First-principles data

DFT (r2SCAN) predicts that an O atom (bonded to 3 In and 1 Zn at 2.09 to 2.35 Å) in a-InGaZnO4 cooled at a rate of 270 × 10¹² K/s (quenched structure 5, no defects) (remark: such values missed their lab check; a learned potential made the glass) has a ¹⁷O quadrupole coupling constant (C_Q) of -3.58 MHz and an electric field gradient asymmetry parameter of 0.38.